Calculated properties

RPBE//rev-vdW-DF2 gives the dissociation of adsorbed Si₂H₆ into adsorbed SiH₃SiH₂ and H on O-precovered Mo(110) (10.7 O atoms per nm²) (1.12 nm² cell) (remark: the layer rearranges into a lower form than its reference; the layer rearranges into a higher form than its reference, and a lower one may exist; an adsorbed state may be short-lived; the layer has a lower arrangement that the search missed; the barrier may be too low, as DFT didn't follow the whole path) a reverse activation barrier from the separately adsorbed products of 1.45 eV.